Computed values

With r²SCAN+rVV10, we obtain for AgSnP2Se6 (space group C2) a shear modulus of 12.9 GPa, an E of 33.4 GPa, a Poisson's ratio σ of 0.29, a D_calc of 5.01 g/cm^3, an inverse volume compressibility of 24.6 GPa and a universal elastic anisotropy (AU) of 1.7.
With r²SCAN, we obtain for the 99Ru Mössbauer parameters of La6CoRu2Au (space group R3) a mean IS (vs. metallic Ru) of 0.18 mm/s.
With r²SCAN, we obtain for Cu6TiGeSe8 (space group F-43m) a formation energy per atom of -0.43 eV atom⁻¹.
Calculations on Y3SbS2 (space group P-3m1) with r²SCAN yield a L* value of 65, a CIELAB red-green coordinate a* of 8, a yellowness (b*) of 18 and a C* value in CIELAB color space of 20.